| Formula | Space group | Functional | Result |
|---|---|---|---|
| TiV2O6 | C2/m | r²SCAN+U | 3d orbital population per Ti atom (occupied states) 1.8; centroid of the occupied Ti 3d PDOS (E_VBM = 0) -4.98 eV; 3d orbital population per V atom (occupied states) 3.0; centroid of the occupied V 3d PDOS (E_VBM = 0) -3.99 eV; 2p orbital population per O atom (occupied states) 4.9; centroid of the occupied O 2p PDOS (E_VBM = 0) -4.32 eV |
| RuIrZnSn | F-43m | DFT-r2SCAN | unscreened intraband plasma energy 6.07 eV; lowest plasmon energy 18.02 eV; solar absorptance of an opaque sample 46 %; daylight transmittance of a 10 nm film 28 %; mean interband ε″ (800–2500 nm) 9.1 |
| Sc2GaAl2 | P4/mbm | DFT-r2SCAN | smallest aluminum–aluminum separation d_min 2.55 Å; shortest Ga–Al distance 2.58 Å; shortest Sc–Al distance 2.86 Å |
| Ni8GeAs2 | C2/m | DFT-r2SCAN | formation energy from the elements -0.19 eV per atom |
| Ba3Mg3Ag8 | Immm | DFT-r2SCAN | 5p orbital population per Ba atom (occupied states) 6.0; centroid of the occupied Ba 5p PDOS (E_F = 0) -13.97 eV; 4d orbital population per Ag atom (occupied states) 9.9; centroid of the occupied Ag 4d PDOS (E_F = 0) -4.94 eV |
| Sr2ZnGa3Ge4 | P-4m2 | DFT-r2SCAN | average net Bader charge per Sr atom 1.42 e; average net Bader charge per Zn atom 0.06 e; average net Bader charge per Ga atom 0.01 e; average net Bader charge per Ge atom -0.73 e |
| Zr2FeCoIr2Al2 | P-4m2 | DFT-r2SCAN | 4d orbital population per Zr atom (occupied states) 3.1; centroid of the occupied Zr 4d PDOS (E_F = 0) -3.22 eV; 3d orbital population per Fe atom (occupied states) 7.0; centroid of the occupied Fe 3d PDOS (E_F = 0) -1.57 eV; 3d orbital population per Co atom (occupied states) 7.8; centroid of the occupied Co 3d PDOS (E_F = 0) -2.17 eV |
| YScMgGa | F-43m | DFT-r2SCAN | real part of the relative permittivity at 633 nm -0.16; imaginary permittivity ε″ at 633 nm 26 |